Calculated properties

At the PBEsol + Kubo-Greenwood level, a random distribution of C on the Si sublattice of nickel disilicide (NiSi₂) (Fm3̄m, No. 225) (concentration 4% on the silicon sublattice, 2.9 per 100 sites overall, frozen ions, orientationally averaged) (remark: not checked against measurements; over 15% unsure, as the sampled cells differ; the extrapolation to zero broadening is over 20% unsure) shows a ρ_0 of 21.4 μΩ cm and a ρ_res/c (c = defect concentration) of 7.4 μΩ cm per % of sites.

According to PBEsol ΔSCF on r2SCAN+rVV10 geometries, an O atom (in OH; bonded to H, and to Si of the surface; accepting an H bond from O, donating an H bond to O) of reacted H2O (split into OH (on Si) and H (on O)) on dried amorphous SiO2, with strained, exposed Si and 1.4 free OH per nm² (coverage 0.69 per nm²) (remark: its lab check passed, but had no case like this; one small patch, and a learned potential made the glass; the surface is metastable, as it has a lower form; other products may be lower) has an E_B(O 1s) (adsorbate-free surface E_vac = 0, calibrated to one experimental line) of 538.87 eV and a XPS chemical shift of O 1s from the substrate component of 0.69 eV.

According to DFT-r2SCAN, titanium diffusing interstitially in silicon (Si) (path: the lowest for long-range travel, charge 0) (remark: an unconfirmed saddle; this method missed its lab check) has a ΔV_m (> 0 if the migration barrier rises under compression) of 10.2 Å³, a lowest slope of migration energy vs. tensile biaxial strain in the (001) plane among hop orientations of -96 meV/%, a strain derivative of the migration barrier for biaxial strain in the (001) plane (tensile positive), maximum over orientations of -41 meV/%, a lowest (signed) strain coefficient of the migration energy among orientations, under uniaxial tension along [110] of -103 meV/% and a max. dE_m/dε over orientations (uniaxial stress ∥ [110], tensile ε > 0) of 12 meV/%.

According to transition-state theory on r2SCAN+rVV10, (benzene)(1,3-cyclohexadiene)ruthenium adsorbed on a full inhibitor layer of acetylacetone (enol) (bound by Hacac → C5H7O2* + ½ H2; 2.5 per nm²), less one molecule per cell, on pristine Ru(0001) (1.57 nm² of surface per supercell) (remark: not checked against measurements; with estimated vibrations) has an Arrhenius activation energy of molecular desorption at 250 °C of 0.87 eV, a log10(ν_des / s⁻¹) for desorption of the intact molecule at 250 °C of 17.9, a common logarithm of k_des in s⁻¹ for the molecularly adsorbed species leaving intact at 150 °C of 7.5, a common logarithm of k_des in s⁻¹ for the molecularly adsorbed species leaving intact at 250 °C of 9.5 and a common logarithm of k_des in s⁻¹ for the molecularly adsorbed species leaving intact at 350 °C of 10.8.